Computed values

SnSc<sub>2</sub> (space group P6<sub>3</sub>/mmc) was studied in LDA+SOC, where its density of electronic states g(E) within roughly 0.2 eV on either side of the Fermi level equals 1.577 states/eV per atom.
Within HSE06, Al<sub>4</sub>GaSb<sub>5</sub> (space group I-4) is found to have a calculated E<sub>g</sub>^dir of 1.891 eV. Experiment gives Al0.8Ga0.2Sb (alloy, F-43m) a band gap of 1.49 eV (300 K, cast ingot, p-type 8.6e17 to 2.8e18 cm-3, optical).
Within r2SCAN+rVV10, La2Cu2Zn (space group Immm) is found to have a density of electronic states g(E) within roughly 0.2 eV on either side of the Fermi level of 0.718 states/eV per atom.
Within TM, Al<sub>3</sub>B<sub>2</sub>As<sub>5</sub> (space group Imm2) is found to have a formation energy from the elements of -0.10 eV per atom.
Within r²SCAN, ZrHfO<sub>4</sub> (space group I4<sub>1</sub>/a) is found to have a Voigt–Reuss–Hill shear modulus of 68.23 GPa, an aggregate Young's modulus Y (VRH) of 183.5 GPa, a maximum zone-centre phonon frequency ω<sub>max</sub> of the modelled cell of 718.9 cm⁻¹, a ΔE<sub>mix</sub> vs. P42/nmc HfO<sub>2</sub> and P42/nmc ZrO<sub>2</sub> of 0.851 meV atom⁻¹, a Voigt-Reuss-Hill Poisson ratio ν<sub>VRH</sub> of 0.345 and a v<sub>L</sub> (polycrystal) of 5.891 km/s.
W<sub>2</sub>HfSi<sub>2</sub>C<sub>5</sub> (space group R3m) was studied in r²SCAN (remark: doubtful: the average over energy may be far from the value at the Fermi level itself, and can even change the other way), where its density of electronic states g(E) within roughly 0.2 eV on either side of the Fermi level equals 0.315 states/eV per atom.
Al<sub>2</sub>CoTi (space group P4/mmm) was studied in PET-OMat-S (machine-learned potential), where its mean atomic volume equals 13.9 Å^3/atom.
MoNbVP<sub>3</sub> (space group R3) was studied in SevenNet-0 (machine-learned potential), where its mean atomic volume equals 14.7 Å^3/atom.
Within GGA-PBEsol, Ga<sub>2</sub>Mg<sub>2</sub>O<sub>5</sub> (space group R3m) is found to have a mean atomic volume of 11.0 Å^3/atom.
anatase TiO<sub>2</sub> (space group I4<sub>1</sub>/amd) (biaxial ε<sub>∥</sub> = +2%, (100) plane) was studied in GGA-PBEsol, where its strain-induced change in total energy equals 7.340 meV atom⁻¹ and its mean in-plane stress σ<sub>∥</sub> (positive = tensile) equals 5.254 GPa.
InPtZr (space group P-62m) was studied in SOGGA, where its lowest optical-branch frequency at the BZ center (negative for an imaginary mode) equals 74.08 cm⁻¹.
Within r²SCAN, MgHgS2 (space group R3m) is found to have a lowest optical-branch frequency at the BZ center (negative for an imaginary mode) of 44.97 cm⁻¹, an orientation-averaged phonon thermal conductivity at 300 K of 3.349 W m⁻¹ K⁻¹, a lattice thermal conductivity perpendicular to the c axis at 300 K of 4.264 W m⁻¹ K⁻¹, a κ<sub>ph</sub> ∥ c at 300 K of 1.518 W m⁻¹ K⁻¹ and a Tr(κ<sub>L</sub>)/3 at 300 K with zero isotopic mass variance of 3.404 W m⁻¹ K⁻¹.
Within vdW-DF2, LuK<sub>2</sub>RbBr<sub>6</sub> (space group R3) is found to have an electron effective mass of 0.37 mₑ.
Within LDA, RbSbO<sub>2</sub> (space group C2/c) (in the CsSbO<sub>2</sub> lattice) is found to have a calculated E<sub>g</sub> of 2.25 eV.
Zn<sub>5</sub>MgO<sub>6</sub> (space group P3m1) was studied in r²SCAN (remark: without LO-TO splitting), where its ω<sub>max</sub>(Γ) equals 620 cm⁻¹.
Within HSE06, BiHgMgLi (space group F-43m) (remark: doubtful: the gap is so narrow that the bands may be crossed or inverted) is found to have a calculated E<sub>g</sub> of 0.14 eV.